DFT (r2SCAN) predicts that LaY$_{2}$Zr [No. 160] has a hyperbolic bandwidth of 0.00 eV and an avg. Im ε$_{inter}$ for λ from 800 to 2500 nm of 43.

DFT (r2SCAN) predicts that HfTiCu$_{4}$Al$_{2}$ [No. 123] has a hyperbolic bandwidth of 0.00 eV and an avg. Im ε$_{inter}$ for λ from 800 to 2500 nm of 15.

DFT (r2SCAN) predicts that Ba$_{3}$Mg$_{2}$Al$_{7}$ [No. 166] has a hyperbolic bandwidth of 0.00 eV and an avg. Im ε$_{inter}$ for λ from 800 to 2500 nm of 42.

DFT (r2SCAN) gives MgZr$_{3}$ [No. 139] a hyperbolic bandwidth of 0.00 eV and an avg. Im ε$_{inter}$ for λ from 800 to 2500 nm of 54.

DFT (r2SCAN) gives Sr$_{2}$Pd$_{3}$AuAl$_{4}$ [No. 115] a hyperbolic bandwidth of 0.00 eV and an avg. Im ε$_{inter}$ for λ from 800 to 2500 nm of 43.

r²SCAN+rVV10 predicts that BiScSe [No. 129] has a hyperbolic bandwidth of 0.80 eV and an avg. Im ε$_{inter}$ for λ from 800 to 2500 nm of 14.

DFT (r2SCAN) predicts that ZnGaAl$_{4}$ [No. 63] has a hyperbolic bandwidth of 0.00 eV and an avg. Im ε$_{inter}$ for λ from 800 to 2500 nm of 97.

r²SCAN+rVV10 predicts that NaLa4Se5 [I4/m] has a hyperbolic bandwidth of 0.00 eV and an avg. Im ε$_{inter}$ for λ from 800 to 2500 nm of 8.2.

DFT (r2SCAN) predicts that TaNb$_{14}$W [No. 65] has a hyperbolic bandwidth of 0.00 eV and an avg. Im ε$_{inter}$ for λ from 800 to 2500 nm of 13.

DFT (r2SCAN) gives Nb$_{2}$VFe$_{3}$ [No. 194] a hyperbolic bandwidth of 0.00 eV and an avg. Im ε$_{inter}$ for λ from 800 to 2500 nm of 66.

DFT (r2SCAN) predicts that erbium trialuminide (ErAl$_{3}$) [No. 166] has a hyperbolic bandwidth of 0.00 eV and an avg. Im ε$_{inter}$ for λ from 800 to 2500 nm of 42.

DFT (r2SCAN) predicts that YRhP [No. 109] has a hyperbolic bandwidth of 0.00 eV and an avg. Im ε$_{inter}$ for λ from 800 to 2500 nm of 27.